[r²SCAN+rVV10] K2SeBr2Cl4 (No. 87): E_f = -1.25 eV atom⁻¹
[r²SCAN+rVV10] LiSCN (C2/m): lowest optical phonon frequency = 86 cm-1, highest optical phonon frequency for q → 0 including the nonanalytic term = 2176 cm-1, total width of the hyperbolic bands = 253 cm-1, ω_min of the polar optical modes = 295 cm-1
[HSE] Bi2In2Te2Se3 (No. 166): theoretical band gap = 0.16 eV
[Boltzmann equation in r²SCAN+rVV10] bromide of Millon's base (Hg2NBr): lattice thermal conductivity (κxx + κyy + κzz)/3 at 300 K (r2SCAN, BTE) = 2.11 W m⁻¹ K⁻¹